First-principles data

Q: What does DFT-PBEsol give for Pt2CuLi in Pmmm?
A: The Poisson's ratio (Voigt–Reuss–Hill average) is 0.341, the polycrystalline longitudinal sound velocity is 4.036 km/s, the transverse sound velocity vt of the polycrystalline aggregate is 1.984 km/s and the elastic Debye temperature θD is 280.2 K.

Task: estimate the DFT-r2SCAN result for CdIn4As4S in R3m (constrained to the CdIn4Sb4S lattice).
Answer: average nearest-neighbour interatomic distance 2.748 Å and mean bond length between the As site and its 4 nearest neighbours 2.794 Å

Q: What does DFT-PBEsol give for ZrGeSiN4 in Imma?
A: The elastic Debye temperature θD is 723.6 K.

Q: What does DFT-r2SCAN give for Hg2STe in P-4m2?
A: The volume is 31 Å^3/atom.

Task: estimate the DFT-r2SCAN result for Li3NbO4 in I4/mmm.
Answer: formation energy -2.6 eV per atom

Task: estimate the WC result for VInO2 in R-3m (remark: doubtful: it includes the strain energy of another functional's geometry).
Answer: formation energy -1.8 eV per atom

Task: estimate the r²SCAN+D3(BJ) result for GaVO4 in Cmcm.
Answer: lowest q = 0 optical phonon frequency ν_opt (minus sign if imaginary) 157.7 1/cm, mean electronic dielectric constant ε∞ 4.155 and orientationally averaged refractive index in the long-wavelength limit 2.038

Q: What does DFT-HSE06 give for CuAgCoBr4 in I-4 (+3% uniaxial strain along [110], other dimensions held)?
A: The calculated band gap Eg is 3.1 eV.

Q: What does DFT-r2SCAN give for KNaO6At2 in R3?
A: The calculated lowest direct band-gap energy E_dir is 2.040 eV.

Task: estimate the DFT-PBEsol result for ordered CdS0.4Se0.4Te0.2 in I-4m2.
Answer: elastic Debye temperature θD 187.9 K

Q: What does HSE06+BSE give for LiNbO3-type ZnGeO3?
A: The refractive index at λ = 589 nm from the Bethe–Salpeter equation is 2.078.

Q: What does DFT (LDA) give for TaNi3Al2 in P4/mmm (on the lattice of TaIr3Al2)?
A: The calculated band gap Eg is 0.0 eV.